First-principles data

Q: What does PBEsol give for ordered Ba3Mo0.5W1.5O9 (space group R3)?
A: The formation energy referenced to the R-3c phases of Ba3W2O9 and Ba3Mo2O9 is -0.523 meV/atom and the directional harmonic mean hole mass ⟨1/m_h*⟩⁻¹ is 4.355 m_0.